First-principles data

crystal; symmetry; system; method; remark; result
MoSTe; C2/m; on the lattice of HfSTe; HSE06; -; net magnetization 0.68 μB/atom
Mg₂Si₃; No. 58; -; TPSS; doubtful; near-Fermi-level density of states (DOS, window half-width ≈ 0.2 eV) 0.462 states/eV per atom
ScPbIO₆; No. 149; -; PBEsol; -; "lowest Γ-point phonon frequency excluding acoustic modes (imaginary reported as negative) 72.53 cm-1; mean clamped-ion dielectric constant 4.706; orientationally averaged refractive index in the long-wavelength limit 2.169"
IrRhPt₁₀; No. 139; ε_biax = +1.5% in the (001) plane; r2SCAN; -; lowest Γ-point phonon frequency excluding acoustic modes (imaginary reported as negative) 51.79 cm-1
Mg₃ZnSe₂Te₂; No. 38; -; PET-OMAD-S (machine-learned potential); -; "shear modulus (VRH average) 14.36 GPa; isotropic Young's modulus in the Voigt–Reuss–Hill (VRH) scheme 38.71 GPa; VRH Poisson's ratio 0.348; longitudinal wave velocity of the polycrystalline aggregate 3.912 km/s; shear sound speed (polycrystalline) 1.889 km/s; θ_D from the mean sound velocity 207.1 K"
Ca₃Al₄Sn₂; No. 189; -; r2SCAN+rVV10; doubtful; near-Fermi-level density of states (DOS, window half-width ≈ 0.2 eV) 0.291 states/eV per atom
Bi2O2Se; I4/mmm; -; r2SCAN; without LO-TO splitting; highest Γ-point phonon frequency 434 cm-1
Sc₂Se₂Te; No. 71; ε_biax = +1.5% in the (100) plane; AM05; -; theoretical lowest direct bandgap 1.135 eV
CoFCl; No. 11; -; r2SCAN+rVV10; -; "lattice constant a 5.563 Å; lattice constant b 3.350 Å; unit cell dimension c 5.718 Å; theoretical density 3.694 g/cm³; avg. NN distance r_NN 2.148 Å; conventional unit cell angle β 107.0 deg"
BeZnTe₂; No. 26; -; optB88-vdW; -; heat of formation -0.42 eV atom⁻¹
NbMoSeTe₃; No. 156; ε_biax = -1.5% in the (0001) plane; optB86b-vdW; doubtful: a missing or small moment may come from starting with too little spin, or none; highest spin moment of any atom 0.002 μ_B
BeZn₂Te₃; No. 156; at 1.5 GPa; HSE06; -; theoretical lowest direct bandgap 2.811 eV